First-principles data

Q: What does DFT (LDA) give for the (210) face of B2 PdZr in Pm-3m, cubic?
A: The surface energy is 1.94 J/m2.

Task: estimate the r2SCAN+rVV10 result for the (011) face of orthorhombic GdHgRbS3 in Cmcm, orthorhombic.
Answer: surface energy 0.51 J/m2

Task: estimate the r2SCAN+rVV10 result for the (21-30) face of hexagonal Al5Ba in P6/mmm, hexagonal.
Answer: surface energy 0.93 J/m2

Task: estimate the DFT-r2SCAN result for the (201) face of orthorhombic Fe5Pt3 in Cmmm, orthorhombic.
Answer: surface energy 2.18 J/m2

Q: What does DFT-r2SCAN give for the (11-20) face of rhombohedral AlInO4Zn in R3m, rhombohedral?
A: The surface energy is 1.29 J/m2.

Q: What does DFT-r2SCAN give for the (001) surface of C11b NbSi2 in I4/mmm?
A: The surface energy is 1.71 J/m2.

Q: What does DFT-r2SCAN give for the (01-12) face of rhombohedral B2Pt3 in R-3c, rhombohedral?
A: The surface energy is 1.41 J/m2.

Task: estimate the DFT-r2SCAN result for the (331) face of L21 AlCo2Fe.
Answer: surface energy 2.79 J/m2

Q: What does DFT-r2SCAN give for the (11-26) face of rhombohedral CoFe3Ga in R-3m, rhombohedral?
A: The surface energy is 2.33 J/m2.

Task: estimate the DFT-r2SCAN result for the (10-1) face of monoclinic Ga5Rh2 in C2/c, monoclinic.
Answer: surface energy 0.98 J/m2

Task: estimate the DFT-r2SCAN result for the (101) surface of HfRhGa in Pnma.
Answer: surface energy 1.64 J/m2

Task: estimate the DFT-r2SCAN result for the (121) face of perovskite GaLuO3 in Pnma, orthorhombic.
Answer: surface energy 1.49 J/m2